scandium-doped wurtzite GaN (41.7% of cation sites) ((0001) film, +1% biaxial strain, one Ga$_{28}$Sc$_{20}$N$_{48}$ SQS) was studied in r²SCAN (remark: not checked against measurements), where its static dielectric constant perpendicular to c at fixed strain equals 11.15 and its clamped static relative permittivity along the c axis equals 14.67.

Within LDA, wurtzite-type Al$_{0.75}$Sc$_{0.25}$N with zinc substituted on 8.33% and zirconium on 8.33% of the cation sites (fully relaxed, single Al$_{28}$Sc$_{12}$Zr$_{4}$Zn$_{4}$N$_{48}$ SQS) is found to have a static dielectric constant perpendicular to c at fixed strain of 10.44 and a clamped static relative permittivity along the c axis of 15.40.

Within r²SCAN+rVV10, lanthanum-doped wurtzite GaN (8.33% of cation sites) ((0001) film, -2% biaxial strain, one Ga$_{44}$La$_{4}$N$_{48}$ SQS) (remark: not checked against measurements) is found to have a static dielectric constant perpendicular to c at fixed strain of 10.68 and a clamped static relative permittivity along the c axis of 12.19.

wurtzite-type AlN with calcium substituted on 16.7% and silicon on 16.7% of the cation sites ((0001) film, -3% biaxial strain, one Al$_{32}$Ca$_{8}$Si$_{8}$N$_{48}$ SQS) was studied in r²SCAN (remark: not checked against measurements), where its static dielectric constant perpendicular to c at fixed strain equals 8.65 and its clamped static relative permittivity along the c axis equals 11.64.